Simulation summary

| Compound | Case | Theory | Remark | Result |
|---|---|---|---|---|
| otherwise H-terminated Si(001)-2×1 | band of the antisymmetric Si-H stretch of SiH3 bonded to Ge (2 modes per cell) at the reacting site after the step Si2H6(g) → SiH3* + SiH3* (at neighbouring atoms of two dimers in one row (bare Si and bare Ge)), cell area 2.4 nm² | DFT (PBEsol) | the product may have lower forms | harmonic freq. (intensity-weighted avg.) 2151 cm⁻¹ |
| OH-terminated amorphous SiO2 (4.1 OH nm⁻²) | band of the torsion of OH bonded to Si (the lower in wavenumber of 2 such; 2 modes per cell) at the reacting site after the step O-SiHCl2* + H2O → O-SiHCl(OH)* + HCl (earlier: SiHCl3 binds at O-H and loses Cl as HCl), cell area 1.5 nm² | r²SCAN+rVV10 | such values missed their lab check in r2SCAN+rVV10; one small patch, and a learned potential made the glass; the product may have lower forms; less sure, as it couples to atoms that were held | harmonic freq. (intensity-weighted avg.) 584 cm⁻¹; harmonic wavenumber after deuteration (H → D) 423 cm⁻¹ |